thermal Ru ALD on a Ru(10-15) surface with (EtCp)Ru(DMPD) as precursor followed by O2 and finally H2, doses: 10 Pa for 2 s then 100 Pa for 10 s then 100 Pa for 10 s, with 5 s purges, dmpd: 2,4-dimethylpentadienyl; a mean-field microkinetic model on optB88-vdW//rev-vdW-DF2 (worse than guessing on published processes) (remark: this model missed its lab check; every site acts as a step edge in the model; the precursor already loosens a ligand as it lands; the model has no sink for the precursor's carbon, so any that stays limits growth; no growth of Ru; that may be false, as this functional puts deposition too far uphill); net Ru deposition per ALD cycle at 100 °C: 0.00 atoms/nm²